First-principles data

Q: What does r²SCAN give for Hf2Mo2N in No. 143?
A: The volumetric mass density is 12.00 g/cc, the E_coh per atom is 6.50 eV per atom and the density of states at the Fermi level is 0.447 per eV per atom.

Q: What does HSE give for Sc2Be5C4 in No. 194?
A: The calculated bandgap energy is 0.42 eV.

Q: What does r²SCAN give for Li4Y3InF16 in No. 81?
A: The volumetric mass density is 4.23 g/cc, the decomposition energy (negative if stable) is 2 meV per atom and the E_coh per atom is 5.24 eV per atom.

Q: What does r²SCAN give for Sc2NbO5 in No. 60?
A: The volumetric mass density is 4.19 g/cc, the decomposition energy (negative if stable) is 68 meV per atom and the E_coh per atom is 7.00 eV per atom.

Task: estimate the r2SCAN+rVV10 result for Li5Cd2In2Bi5 in C2/m.
Answer: volumetric mass density 6.53 g/cc, decomposition energy (negative if stable) 60 meV per atom, E_coh per atom 2.32 eV per atom and density of states at the Fermi level 0.04 per eV per atom

Q: What does r2SCAN+U give for Fe3O4 in No. 11?
A: The largest atom-resolved magnetic moment is 3.91 μ_B, the net magnetization is 0.00 T and the min(E_non-FM) − E_FM is -160 meV per magnetic atom.
As measured, Fe3O4 (Fd-3m) has an ordered moment of 3.82 μB (single crystal, for Fe, 298 K, A (tetrahedral) site, 1.2% Ti, room temperature uncertain) and a saturation magnetisation of 0.603 T (bulk value).

Q: What does r2SCAN+rVV10 give for YRuGaSb3 in Cmce?
A: The volumetric mass density is 7.55 g/cc, the decomposition energy (negative if stable) is 220 meV per atom, the E_coh per atom is 4.19 eV per atom and the density of states at the Fermi level is 0.53 per eV per atom.

Task: estimate the r²SCAN result for Pb3Ru2O8 in C2 (remark: the magnetic order is undecided).
Answer: net spin moment 0.00 Bohr magnetons per atom